K on C's site in C (Fd-3m) was studied in r2SCAN with HSE06 band edges (remark: such peaks were too low in GaN), where its photoluminescence peak energy for radiative recombination of a conduction-band electron with the defect in charge state +1 equals 2.82 eV. gaseous SiMeBr3 (name: tribromo(methyl)silane) was studied in ωB97M-V//ωB97X-D3(BJ), where its Br 4p contribution to the hole orbital after ionisation without geometry relaxation equals 100 % and its RMS radius of the orbital vacated by vertical ionization equals 2.4 Å. *MoCl₅ → *MoCl₄ + *Cl on Mo(110) predosed with zinc to 14.3 atoms nm⁻² (1.12 nm² cell) was studied in rev-vdW-DF2 (remark: this method missed its lab check on clean surfaces' barriers), where its activation energy (Ea) relative to the adsorbed reactant state equals 0.15 eV and its apparent activation barrier, referenced to the gas-phase reactant equals -2.60 eV. Within ωB97X-D3(BJ), gaseous FeCl(CO)2 (name: dicarbonylchloroiron) (remark: a ground state's spin is unsure) is found to have a distance between Fe and Cl of 2.168 Å, a center-to-ligand Fe-C separation of 1.944 Å, a C–Fe–C angle of 111 degrees, a smallest carbon–iron–chlorine angle of 124 degrees and a ∠(C–Fe–Cl)_max of 125 degrees. W-site vacancy in a-WSi₂ (mean over sites) was studied in DFT-r2SCAN (remark: not checked against measurements; a learned potential made the glass; sites were chosen for an easy hop of the host's atom), where its barrier for a nearby tungsten atom to jump into the vacant site equals 2.35 eV. Within transition-state theory on HSE06-D3(BJ)//r2SCAN+rVV10, the reaction O-H* + MoOCl4 → O-MoOCl3* + HCl at a full inhibitor layer of acetic acid (bound by AcOH + OH* → C2H3O2* + H2O; 5.4 per nm²), less one molecule per cell, on amorphous Al2O3 with 7.2 OH per nm² (1.11 nm² cell, gas at 10 Pa) (remark: not checked against measurements; a surface atom is drawn up, over an unknown barrier; an unconfirmed saddle; one patch of a glass that a learned potential made; the reference layer relaxed to a lower form; the slab has a lower form; with estimated vibrations) is found to have a log10 of the net rate per site in s⁻¹ at 250 °C, ignoring competing reactions of -6.9, a log10 of the net rate per site in s⁻¹ at 400 °C, ignoring competing reactions of -5.3 and a log10 of the net rate per site in s⁻¹ at 550 °C, ignoring competing reactions of -4.2. AlMe3 adsorbed on Ru(0001), with a quarter layer of O in hcp hollows (2×2) (coverage 0.99 per nm², intact) was studied in r2SCAN+rVV10 (remark: partly dissociated, with a bond stretched by over 18%; at best metastable, as a reacted form is lower in r2SCAN+rVV10), where its E_def,surf equals 0.52 eV, its molecular deformation energy on adsorption equals 3.54 eV, its interaction energy between the distorted adsorbate and distorted surface equals -5.88 eV and its Ec^nl contribution to E_ads equals -0.63 eV. A Ga atom (neighbours O at 1.80, 1.87, 1.89 and 1.90 Å; nearest metal Ga at 2.94 Å; 2.37 Å from the defect) at interstitial H (charge +1; as a hydroxyl; nearest metals Ga at 2.4 Å, Ga at 2.6 Å, Ga at 2.6 Å, Ga at 3.1 Å and Ga at 3.4 Å) in amorphous Ga2O3 was studied in LAK on r2SCAN geometries (remark: such values missed their lab check; a learned potential made the glass; includes a lasting rearrangement of the glass), where its ⁷¹Ga quadrupolar coupling constant C_Q equals -23.6 MHz and its asymmetry parameter of the nuclear quadrupole interaction equals 0.28.